At the DFT (r2SCAN) level, ZrSi/Si (110), with interfacial Sb shows an interface energy per unit area of 1.45 J/m2. At the r2SCAN+rVV10 level, cubic Fe (100)/tetragonal SrS2 (112) shows a shortest interfacial contact distance of 2.29 Å and a dipole-induced potential shift at the interface of 0.96 eV. According to r2SCAN with HSE06 band edges, ErSb on Si(001) (remark: this method failed its lab check; 4f levels left out) has a Schottky barrier Φn of 0.45 eV and a Schottky barrier Φp of 0.67 eV. According to r2SCAN+rVV10, orthorhombic AgCuS (010)/cubic GaP (110) has an interface separation energy of 1.03 J/m2, a shortest interfacial contact distance of 2.21 Å and a dipole-induced potential shift at the interface of 0.59 eV. At the r2SCAN with HSE06 band edges level, Ni3B/GaAs (110) (remark: this method failed its lab check) shows a Schottky barrier Φn of 0.74 eV and a Schottky barrier Φp of 0.49 eV. According to r2SCAN+rVV10, Au(001) on LaOBr(001) (matlockite structure) has a separation between the metal and substrate slabs of 2.98 Å. At the r2SCAN with HSE06 band edges level, Hf2Si/Ge (110) shows a Schottky barrier Φn of 0.48 eV and a Schottky barrier Φp of 0.18 eV. At the r2SCAN with HSE06 band edges level, NbTe2 on Si(111) (remark: this method failed its lab check) shows a Schottky barrier Φn of 0.11 eV and a Schottky barrier Φp of 1.01 eV.